According to HSE06+D3, C2Cl3N (space group Cmc21) (pressurized to 3 GPa) has a conduction-band effective mass of 1.11 m_0.

At the PBEsol level, the Hf-Ni compound HfNi7 (space group P-6m2) shows a total magnetic moment per atom of 0.16 μB/atom.